Calculated properties

GaIn4P2As3 (space group #119) by r2SCAN meta-GGA → calculated minimum direct band gap 0.481 eV
Sc2InYN4 (space group Cmmm) by TM → calculated minimum direct band gap 0.826 eV